rhombohedral ordered Hf1.5Zr0.5Mo0.5W0.5N3 [R3], (0001)-plane biaxial strain: +2.4% / DFT (PBEsol) / DOS within ~0.4 eV of E_F 0.441 states/eV per atom / strain energy 20.38 meV/atom / mean biaxial stress (tension positive) 11.50 GPa
monoclinic Mo1 Nb1 Si8 W2 [P2/m], (010)-plane biaxial strain: +1% / PBE+SOC / DOS within ~0.4 eV of E_F 0.214 states/eV per atom
Hf5ZrCN5 [Cm], -2.4% uniaxial strain along [001] / DFT (PBE) / DOS within ~0.4 eV of E_F 0.281 states/eV per atom
orthorhombic B5 Ga1 N4 P2 [Amm2] / r²SCAN+rVV10 / DOS within ~0.4 eV of E_F 0.111 states/eV per atom
trigonal Mo1 Ru5 [P-3m1] / revPBE / DOS within ~0.4 eV of E_F 0.933 states/eV per atom
orthorhombic Fe1 La4 Mn3 Si4 [Pmm2] / PW91 / DOS within ~0.4 eV of E_F 0.822 states/eV per atom / electron spin polarization in an energy window around E_F -37.73 % / largest local magnetic moment (spin contribution) 2.009 μB
monoclinic Co2 Pt1 Ru1 Si8 [P2/m] / DFT (PBEsol) / DOS within ~0.4 eV of E_F 0.347 states/eV per atom
NbSi3C2Ge2 [P3m1], on the lattice of PbSi3C2Ge2 / DFT-LDA / DOS within ~0.4 eV of E_F 0.432 states/eV per atom
tetragonal Co1 Ni3 Si8 [P4/mmm] / WC / DOS within ~0.4 eV of E_F 0.215 states/eV per atom
triclinic Ga1 Ge2 Si1 [P-1] / DFT (PBE) (remark: doubtful) / DOS within ~0.4 eV of E_F 0.336 states/eV per atom
monoclinic Nb1 O8 Ti3 [P2/m] / revPBE / DOS within ~0.4 eV of E_F 0.337 states/eV per atom
monoclinic Ni7 Pt1 Si8 [Cm], 7.5 GPa / rev-vdW-DF2 / DOS within ~0.4 eV of E_F 0.274 states/eV per atom
rhombohedral Co3 Ni1 Si8 [R-3m], biaxially strained by +2% in the (10-10) plane, cell otherwise fixed / DFT (PBE) / DOS within ~0.4 eV of E_F 0.302 states/eV per atom / strain energy 12.02 meV/atom / mean biaxial stress (tension positive) 7.167 GPa
monoclinic ordered W0.75Mo0.25Si2 [P2/m], (010)-plane biaxial strain: -3.6% / vdW-DF-cx / DOS within ~0.4 eV of E_F 0.092 states/eV per atom
trigonal Co2 Cu1 Ni2 Pd1 [P3m1], -1% uniaxial strain parallel to [0001] / DFT (PBE) / DOS within ~0.4 eV of E_F 1.171 states/eV per atom / electron spin polarization in an energy window around E_F -67.71 % / largest local magnetic moment (spin contribution) 1.835 μB / strain energy 1.098 meV/atom / uniaxial stress (+ tensile, − compressive) -2.721 GPa
Ca2Cu6P5 [I4/mmm] / DFT (PBE) / DOS within ~0.4 eV of E_F 0.208 states/eV per atom
monoclinic C2 N5 Ti7 [C2/m], ordered C2/m structure with 48% unlike-atom pairs / optB88-vdW / DOS within ~0.4 eV of E_F 0.354 states/eV per atom
orthorhombic Mo1 S8 Ta1 W2 [Pmm2], +2.4% uniaxial strain parallel to [100] / DFT (PBEsol) / DOS within ~0.4 eV of E_F 0.215 states/eV per atom
RuNiCuAl3 [Cmcm] / r²SCAN+rVV10 / DOS within ~0.4 eV of E_F 0.420 states/eV per atom
monoclinic Fe1 Nb1 Te4 [Pm], (001)-plane biaxial strain: -3% / rev-vdW-DF2 / DOS within ~0.4 eV of E_F 0.709 states/eV per atom / mean biaxial stress (tension positive) -4.036 GPa
tetragonal Fe2 Mn1 Ni9 [P4/mmm], (001)-plane biaxial strain: -0.5% / DFT (PBEsol) / DOS within ~0.4 eV of E_F 0.850 states/eV per atom / electron spin polarization in an energy window around E_F -33.65 % / largest local magnetic moment (spin contribution) 3.201 μB / strain energy 0.451 meV/atom / mean biaxial stress (tension positive) -1.389 GPa
orthorhombic ordered FeSn0.25Ge1.75 [Amm2], (100)-plane biaxial strain: +2% / DFT-LDA / DOS within ~0.4 eV of E_F 0.544 states/eV per atom / electron spin polarization in an energy window around E_F -21.94 % / largest local magnetic moment (spin contribution) 1.584 μB
trigonal Ge2 Sn1 [P3m1] / WC / DOS within ~0.4 eV of E_F 0.134 states/eV per atom
monoclinic As1 Nb1 P2 Ta1 W1 [Cm] / DFT-LDA / DOS within ~0.4 eV of E_F 0.317 states/eV per atom